Calculated properties

HSE06 predicts that the (100) surface plane of AlAuLa [Imm2] (film 9.2 angstroms in thickness) has a WF of 3.43 eV.
LDA predicts that the (010) surface plane of SnNiSb [Pmn21] (film 10.9 angstroms in thickness) has a WF of 4.59 eV.
LDA predicts that a two-dimensional structure of In2ScSe4 [R-3m] (layer number N = 1) has a WF of 4.24 eV.
PBEsol gives a neutral tellurium vacancy (next to 2 Ti and 1 Zr) in a sheet of Ti3ZrTe8 (calculated in a cell of 36 atoms) a WF of 4.77 eV.
r²SCAN+SOC gives the (11-20) surface plane of Sc2SbSe [P-6m2] (film 9.8 angstroms in thickness) a WF of 3.88 eV.
HSEsol+SOC predicts that the (100) surface plane of Pt2Mo [Immm] (film 5.5 angstroms in thickness) has a WF of 5.20 eV.
r2SCAN gives the (11-20) surface plane of Ba3As [R-3m] (film 4.6 angstroms in thickness) a WF of 2.15 eV.
optB88-vdW gives the (100) surface plane of GaAg3Sr [I4mm] (film 7.0 angstroms in thickness) a WF of 3.94 eV.
HSE06 gives a thin film exposing the (110) face of InNiPdY (thickness ≈ 9 Å, Sn substituted for the outermost In) a WF of 3.22 eV.
vdW-DF-cx predicts that the (001) surface plane of ε-InAu3 (film 20.5 angstroms in thickness) has a WF of 4.79 eV.
PBEsol predicts that the (100) surface of TiV3 [P4/nmm] (6.0 Å film) has a WF of 3.72 eV.
PBEsol gives the (110) surface plane of InAgCa2 [Fm-3m] (film 7.9 angstroms in thickness) a WF of 3.34 eV.
r2SCAN gives the (0001) surface plane of AgAu3Pd3 [P63/m] (film 11.7 angstroms in thickness) a WF of 5.22 eV.
PBEsol gives the (010) surface plane of LaSrO4 [Cm] (film 4.1 angstroms in thickness) a WF of 4.37 eV.
r2SCAN predicts that the (010) surface plane of CoNbP [Pnma] (film 3.6 angstroms in thickness) has a WF of 4.42 eV.
HISS predicts that the (110) surface of RhNi2Al3 [P4/mmm] (12.3 Å film) has a WF of 4.92 eV.